[harmonic transition-state theory on optB88-vdW//rev-vdW-DF2] I-transfer step from adsorbed CH₂CH₂I to the Ir(111) surface, CH₂CH₂I* → C₂H₄* + I* (remark: the same calculation in rev-vdW-DF2 missed its lab check on barriers): log10 of the rate constant of the forward reaction in s⁻¹ at 200 °C = 12.7, log10 of the rate constant of the forward reaction in s⁻¹ at 300 °C = 12.8, log10 of the rate constant of the forward reaction in s⁻¹ at 400 °C = 12.9, log10 k_b (s⁻¹ per site, unit coverages) at 300 °C = 0.6